Computed values

ZnO (P63mc) with Se on 6.25% of the O sites (2.6×10²¹ cm⁻³), periodic array of neutral dopants, at the undoped r2SCAN lattice, no spin-orbit coupling
functional: TASK on r2SCAN geometries
remark: not checked against measurements
host-band free-carrier density normalised to the dopant density: 0.00

Ge (Fd-3m) with Sn on 0.463% of the Ge sites (2.0×10²⁰ cm⁻³), periodic array of neutral dopants, at the undoped r2SCAN lattice, no spin-orbit coupling, conduction band edge taken at L
functional: TASK on r2SCAN geometries
remark: not checked against measurements
host-band free-carrier density normalised to the dopant density: 0.00

Al-substituted β-Ga2O3 (C2/m, Al on Ga sites, Al/(Al+Ga) = 8.33 at.%, 3.2×10²¹ cm⁻³), charge-neutral periodic doping, site bonded to 6 oxygen atoms, cell fixed to the undoped r2SCAN lattice, dopant site symmetry m, no spin-orbit interaction
functional: TASK on r2SCAN geometries
remark: not checked against measurements; another form is close in energy, and other methods may prefer it
host-band free-carrier density normalised to the dopant density: 0.00

diamond-structure Si (Fd-3m) in which Sn replaces 1.56% of the atoms (N_Sn = 7.7×10²⁰ cm⁻³), periodic neutral impurities, r2SCAN lattice of the undoped host, spin-orbit coupling neglected
functional: HSE06 on r2SCAN geometries
remark: not checked against measurements
host-band free-carrier density normalised to the dopant density: 0.00
theoretical undoped host band gap: 1.142 eV
energy separation of filled and empty bands in the doped crystal at the calculated k-points: 1.101 eV

P6₃mc phase of GaN with 1.39% of its nitrogen atoms replaced by germanium (6.1×10²⁰ cm⁻³), periodic neutral impurities, r2SCAN lattice of the undoped host, spin-orbit coupling neglected
functional: r2SCAN meta-GGA
remark: not checked against measurements; one dopant per cell can't show mixed charge states
host-band free-carrier density normalised to the dopant density: 0.00

3C-SiC (F-43m) with In on 3.7% of the C sites (1.8×10²¹ cm⁻³), periodic array of neutral dopants, at the undoped r2SCAN lattice, no spin-orbit coupling
functional: HSE06 on r2SCAN geometries
remark: not checked against measurements; one dopant per cell can't show mixed charge states
host-band free-carrier density normalised to the dopant density: 0.00

Si3Ge (P-4m2) containing 1.5×10²¹ Sn atoms/cm³ in place of 4.17% of the Si atoms, ordered alloy, periodic array of neutral dopants, site beside 2 Si and 2 Ge, at the undoped r2SCAN lattice, site symmetry mm2, no spin-orbit coupling
functional: r2SCAN meta-GGA
remark: not checked against measurements; another form is close in energy, and other methods may prefer it
host-band free-carrier density normalised to the dopant density: 0.00

Al-doped 4H-SiC (P6₃mc, 1.56% of C sites substituted, 7.6×10²⁰ cm⁻³), neutral dopants periodically arranged on hexagonal sites (4 Si neighbors, symmetry 3m), undoped lattice constants from r2SCAN, SOC omitted
functional: r2SCAN meta-GGA
remark: not checked against measurements; another form is close in energy, and other methods may prefer it; one dopant per cell can't show mixed charge states
host-band free-carrier density normalised to the dopant density: 0.00

N-substituted SiGe (F-43m, 3.12% N occupancy on the Si site, 7.3×10²⁰ cm⁻³), long-range-ordered alloy, regularly spaced neutral dopants, constrained to the pristine r2SCAN cell, no SO coupling
functional: r2SCAN meta-GGA
remark: not checked against measurements; one dopant per cell can't show mixed charge states
host-band free-carrier density normalised to the dopant density: 0.00

SiGe (F-43m) with N on 3.12% of the Ge sites (7.3×10²⁰ cm⁻³), ordered alloy, periodic array of neutral dopants, at the undoped r2SCAN lattice, site symmetry 3m, no spin-orbit coupling
functional: HSE06 on r2SCAN geometries
remark: not checked against measurements; one dopant per cell can't show mixed charge states
host-band free-carrier density normalised to the dopant density: 0.00

heavily carbon-doped SiGe (F-43m, 1.5×10²¹ dopant atoms/cm³ on 6.25% of the germanium sites), long-range-ordered alloy, regularly spaced neutral dopants, constrained to the pristine r2SCAN cell, no SO coupling
functional: r2SCAN meta-GGA
remark: not checked against measurements
host-band free-carrier density normalised to the dopant density: 0.00

nitrogen-doped 4H-SiC (P6_3mc) containing 1.0×10²¹ cm⁻³ of substitutional N_Si (2.08% of that sublattice), neutral dopants periodically arranged on hexagonal sites (4 C neighbors, symmetry 3m), undoped lattice constants from r2SCAN, SOC omitted
functional: r2SCAN meta-GGA
remark: not checked against measurements; another form is close in energy, and other methods may prefer it; one dopant per cell can't show mixed charge states
host-band free-carrier density normalised to the dopant density: 0.00

InGaZnO4 (R3m) with Be on 25% of the Zn sites (3.1×10²¹ cm⁻³), crystal with Ga and Zn in separate layers, periodic array of neutral dopants, at the undoped r2SCAN lattice, no spin-orbit coupling
functional: r2SCAN meta-GGA
remark: not checked against measurements
host-band free-carrier density normalised to the dopant density: 0.00

heavily yttrium-doped InAs (F-43m, 1.1×10²¹ dopant atoms/cm³ on 6.25% of the indium sites), ordered doping with neutral centers, lattice parameters constrained to undoped r2SCAN+rVV10 values, excluding spin-orbit coupling
functional: TASK on r2SCAN geometries
remark: not checked against measurements
host-band free-carrier density normalised to the dopant density: 0.00

In-site-doped In2O3 (Ia-3) with [Ga]/([Ga] + [In]) = 1.56% (4.8×10²⁰ cm⁻³), neutral impurity under periodic boundary conditions, site surrounded by 6 O, site-symmetry group -3, cell held at the undoped r2SCAN lattice, without spin-orbit coupling
functional: r2SCAN meta-GGA
remark: not checked against measurements; another form is close in energy, and other methods may prefer it
host-band free-carrier density normalised to the dopant density: 0.00

heavily bismuth-doped GaAs (F-43m, 1.4×10²¹ dopant atoms/cm³ on 6.25% of the arsenic sites), periodic neutral impurities, r2SCAN lattice of the undoped host, spin-orbit coupling neglected
functional: TASK on r2SCAN geometries
remark: not checked against measurements
host-band free-carrier density normalised to the dopant density: 0.00